First-principles data

At the DFT-r2SCAN level, NiAuIn2 (space group P-3m1) shows a density ρ of 10.24 g/cc, an avg. NN distance r$_{NN}$ of 2.625 Å, a unit cell dimension a of 4.178 Å, a c-axis length of 5.205 Å and an average of the 6 shortest interatomic distances from the In site of 2.747 Å.
According to DFT-HSE06, Sn$_3$Si$_3$N$_8$ (space group R$\bar{3}$m, #166) has a calculated E$_g$^dir of 3.119 eV.
According to DFT-HSE06, La$_3$YS$_6$ (space group P3m1, #156) ((11$\bar{2}$0) plane strained biaxially by -1%) has a calculated E$_g$^dir of 3.031 eV.
According to r2SCAN+rVV10, W$_2$TiMoTe$_8$ (space group Pmm2, #25) has a min. optical phonon freq. at Γ (imag. as negative) of 22.14 1/cm.